Calculated properties

## NaCuF3 (sodium copper trifluoride) (space group No. 62)
r²SCAN results
magnetic moment: 0.00 μ_B/atom

## Tl3OBr (space group No. 221)
r2SCAN+rVV10 results
magnetic moment: 0.00 μ_B/atom

## Sr2Mn2CuP2N (space group No. 71)
r²SCAN results
magnetic moment: 0.00 μ_B/atom

## Ba3Dy4O9 (space group No. 146)
r²SCAN results
remark: 4f moments left out
magnetic moment: 0.00 μ_B/atom